DFT results

Calculations on NaMg2AlTe4 (space group I-42m) with r2SCAN yield a m_h* (harmonic average over directions) of 0.514 m0.
With HLE17, we obtain for Zr₂Pt₂GeC (space group R3m, #160) a m_h* (harmonic average over directions) of 0.235 m0.
With r2SCAN, we obtain for BaSrCa₄P₄ (space group C2/m, #12) (remark: doubtful) a m_h* (harmonic average over directions) of 0.884 m0.
Calculations on Rb₃K₂AgO₂Te (space group P4̄m2, #115) with PBEsol (remark: doubtful) yield a m_h* (harmonic average over directions) of 1.912 m0.
Calculations on BaSrGa4O8 (space group P-31m) with EV93 (remark: doubtful) yield a m_h* (harmonic average over directions) of 3.348 m0.
Calculations on Ta₂NbSe₆H₃ (space group Cm, #8) with r²SCAN+D3(BJ) yield a m_h* (harmonic average over directions) of 0.963 m0, a highest Gamma-point phonon wavenumber of the calculated cell of 1295 cm⁻¹ and a ΔE_mix vs. R3m TaSe₂H and R3m NbSe₂H of -0.721 meV per atom.
Calculations on Ga2S5 (space group C2/m) with LDA yield a m_h* (harmonic average over directions) of 0.825 m0 and a highest Gamma-point phonon wavenumber of the calculated cell of 417.7 cm⁻¹.
Calculations on Cd3Hg2Zn2Se7 (space group R3m) with r2SCAN yield a m_h* (harmonic average over directions) of 0.144 m0.
With HSE06, we obtain for Ga₂Al₂PSb₂As (space group C2, #5) a m_h* (harmonic average over directions) of 0.264 m0 and a ΔE_mix vs. Fmm2 Ga₂Al₂PAs₃ and Fmm2 Ga₂Al₂PSb₃ of 6.399 meV per atom.
Calculations on BaSrZr2O6 (space group I-42m) with LDA (remark: doubtful) yield a m_h* (harmonic average over directions) of 2.121 m0.
With WC, we obtain for SrCa₂NSb (space group P4/mmm, #123) (remark: doubtful: the gap is so narrow that the bands may be inverted) a m_h* (harmonic average over directions) of 0.130 m0.
Calculations on Mg₂PbGeP₂As₂ (space group C2, #5) with PBEsol yield a m_h* (harmonic average over directions) of 0.170 m0, an arithmetic mean of the Voigt and Reuss shear moduli of 23.15 GPa, a VRH Young's modulus of 60.87 GPa, a highest Gamma-point phonon wavenumber of the calculated cell of 356.7 cm⁻¹, a ΔE_mix vs. I212121 MgGePAs and I212121 MgPbPAs of 3.003 meV per atom and a Poisson's ratio (Voigt–Reuss–Hill average) of 0.315.
Calculations on ordered Na₀.₈Cs₀.₂I (space group Immm, #71) with r2SCAN yield a m_h* (harmonic average over directions) of 1.186 m0.
With PBEsol, we obtain for KRbAl₂S₄ (space group Pm, #6) (remark: doubtful) a m_h* (harmonic average over directions) of 2.494 m0.
With r2SCAN, we obtain for ZnIn₂GeO₆ (space group R3, #146) a m_h* (harmonic average over directions) of 1.924 m0.
Calculations on ScGa₃O₆ (space group P6̄m2, #187) with r2SCAN yield a m_h* (harmonic average over directions) of 0.678 m0.
With HSE06, we obtain for CsRbNa₂ZrTiO₆ (space group Amm2, #38) a m_h* (harmonic average over directions) of 1.600 m0, an arithmetic mean of the Voigt and Reuss shear moduli of 22.96 GPa, a VRH Young's modulus of 60.36 GPa, a highest Gamma-point phonon wavenumber of the calculated cell of 803.0 cm⁻¹, a ΔE_mix vs. Amm2 CsRbNa₂Ti₂O₆ and Amm2 CsRbNa₂Zr₂O₆ of 6.307 meV per atom and a Poisson's ratio (Voigt–Reuss–Hill average) of 0.314.
With optB88-vdW, we obtain for Ag3TiF7 (space group R3m) (remark: doubtful) a m_h* (harmonic average over directions) of 3.366 m0.
Calculations on Na₂Al₂Se₃S (space group P1, #1) with MVS yield a m_h* (harmonic average over directions) of 1.726 m0.
With HISS+SOC, we obtain for CsCuC2 (space group P4/mmm) (remark: doubtful) a m_h* (harmonic average over directions) of 0.943 m0.
With r²SCAN+D4, we obtain for K₂NaH₃F₆ (space group C2/m, #12) (remark: doubtful) a m_h* (harmonic average over directions) of 7.054 m0.
With LDA, we obtain for ScLuO₃ (space group P6̄m2, #187) a m_h* (harmonic average over directions) of 1.912 m0.
With PBEsol, we obtain for BaMgBiF (space group P4/nmm) (remark: doubtful) a m_h* (harmonic average over directions) of 0.326 m0.
Calculations on Sc₂MgSe₄ (space group R3m, #160) with SCAN+rVV10 yield a m_h* (harmonic average over directions) of 0.431 m0.
With HLE17, we obtain for Ca₄Mg₂SSe₅ (space group C2/m, #12) a m_h* (harmonic average over directions) of 0.568 m0.
With PBEsol, we obtain for FrCs2K3Br6 (space group C2/m) a m_h* (harmonic average over directions) of 1.376 m0, an arithmetic mean of the Voigt and Reuss shear moduli of 6.54 GPa, a VRH Young's modulus of 16.89 GPa, a highest Gamma-point phonon wavenumber of the calculated cell of 115.7 cm⁻¹, a ΔE_mix vs. R3̄m FrKBr₂ and R3̄m CsKBr₂ of 0.360 meV per atom and a Poisson's ratio (Voigt–Reuss–Hill average) of 0.292.
Calculations on Sr₆HfO₈ (space group Fm3̄m, #225) with PBEsol (remark: doubtful) yield a m_h* (harmonic average over directions) of 1.271 m0.
With r2SCAN, we obtain for BaScAgS2Te (space group Cmcm) (remark: doubtful) a m_h* (harmonic average over directions) of 0.535 m0.
With LDA, we obtain for CsAuS₃ (space group C2/c, #15) (remark: doubtful) a m_h* (harmonic average over directions) of 1.664 m0.
Calculations on ordered PbS₀.₆Te₀.₄ (space group C2/m, #12) with PBEsol yield a m_h* (harmonic average over directions) of 0.115 m0, an arithmetic mean of the Voigt and Reuss shear moduli of 28.39 GPa, a VRH Young's modulus of 71.93 GPa, a Poisson's ratio (Voigt–Reuss–Hill average) of 0.267 and a polycrystalline P-wave velocity of 3.329 km s⁻¹.
Calculations on NaAlTe₂ (space group P4̄m2, #115) with r2SCAN yield a m_h* (harmonic average over directions) of 0.883 m0.
With r2SCAN, we obtain for CaHgF₄ (space group P4/nmm, #129) (periodic 2/2 multilayer) (remark: doubtful) a m_h* (harmonic average over directions) of 3.875 m0.